* Bh CoPt, at a pressure of 2 GPa: PBEsol change in volume -0.774 %
* intermetallic MnBi [P6₃/mmc], -1.2% (0001) biaxial strain: SevenNet-l3i5 (machine-learned potential) energy relative to the unstrained cell 1.593 meV/atom, mean in-plane stress, positive in tension -0.917 GPa